First-principles data

corundum (Al2O3), C–Zn defect pair (C_Al–Zn_Al), in its lowest form at each charge by HSE06 (remark: not checked against measurements) → change in defect formation energy at -1.5% volumetric strain under hydrostatic deformation, charge state 0 152 meV, change in defect formation energy at +1.5% volumetric strain under hydrostatic deformation, charge state 0 -161 meV, strain-induced shift in formation energy under -2% in-plane biaxial strain on (001), charge state q = 0 103 meV, strain-induced shift in formation energy under +2% in-plane biaxial strain on (001), charge state q = 0 -187 meV, ΔE_form (-1% strain, uniaxial stress ∥ [100], q = 0, most stable orientation) 8 meV, ΔE_form (+1% strain, uniaxial stress ∥ [100], q = 0, most stable orientation) -46 meV